wurtzite Al0.67Sc0.33N with Si on 8.33% of the cation sites and C on 8.33% of the anion sites, stress-free, one quasi-random Al28Sc16Si4C4N44 cell, single domain; r2SCAN+rVV10 (remark: this method missed its lab check); piezoelectric tensor component d33 23.2 pm/V; piezoelectric tensor component d31 -8.1 pm/V; piezoelectric tensor component d15 -2.0 pm/V; clamped-film piezoelectric coefficient d33,f along c 13.10 pm/V
the reaction Ir(acac)3(g) + 9/2 N2H4(g) → Ir(s) + 9 HCN(g) + 6 CO(g) + 15 H2(g), acac: acetylacetonate; ωB97M(2) with measured sublimation enthalpies (remark: the same calculation in ωB97M-V missed its lab check); reaction enthalpy at 298 K 13.10 eV
clean (110)-oriented NiAl surface, N atom (bonded to N and C, and to Al of the surface) of intact adsorbed benzotriazole, areal coverage of 1.08 per square nanometer; r2SCAN+rVV10; nitrogen–nitrogen bond length 1.33 Å; d_N-C 1.37 Å; N(adsorbate)-Al(surface) bond distance 2.01 Å; height relative to the topmost heavy atom of the surface before adsorption 1.9 Å
4-layer stack of H-MoTe2 in AbA BcB AbA BcB stacking, stacking written from the bottom layer up, anion sites capitalized, field-effect doping with two symmetric gates, 300 K electronic temperature, no relaxation upon doping; rev-vdW-DF2 with spin-orbit coupling (remark: not checked against measurements); carrier fraction in layer 3 (counted from the bottom) at 1×10¹³ cm⁻² hole doping 0.10; carrier fraction in layer 4 (counted from the bottom) at 1×10¹³ cm⁻² hole doping 0.39; carrier fraction in layer 1 (counted from the bottom) at 0.3×10¹³ cm⁻² hole doping 0.09; carrier fraction in layer 2 (counted from the bottom) at 0.3×10¹³ cm⁻² hole doping 0.42; carrier fraction in layer 3 (counted from the bottom) at 0.3×10¹³ cm⁻² hole doping 0.11; carrier fraction in layer 4 (counted from the bottom) at 0.3×10¹³ cm⁻² hole doping 0.38